First-principles data

Q: What does r2SCAN on HSE06 geometries give for P_C–Mg_Si in 4H-carborundum (4H polytype, charge +1, spin 1, on the quasi-cubic site of C and the quasi-cubic site of Si, about Cs symmetry, nucleus: C with 4 Si at 1.87 to 1.90 Å, 2.85 Å from the atom with the most spin, mean of 2 alike)?
A: The net unpaired spin inside the atomic Voronoi polyhedron is 0.054 electrons.

Task: estimate the PBEsol on HSE06 geometries result for V_O–Zr_Hf in polar orthorhombic hafnium dioxide (No. 29) (charge -1, spin 1/2, on the O site with 4 Hf at a mean 2.18 Å, about C1 symmetry, nucleus: Hf with 7 O at 2.04 to 2.22 Å, 3.93 Å from the atom with the most spin) (remark: the electron may be partly the host's own).
Answer: net unpaired spin inside the atomic Voronoi polyhedron 0.005 electrons